{"formula": "RuPdSi₂", "sg": "P2₁", "case": "(001) facet, film thickness 14.2 Å", "xc": "DFT (PBE)", "remark": "doubtful: it includes the strain energy of another functional's geometry", "surface energy [J/m²]": 1.70}
{"formula": "GeSSe", "sg": "P3m1", "xc": "PBE+D3(BJ)", "volume [Å³ per atom]": 20.7}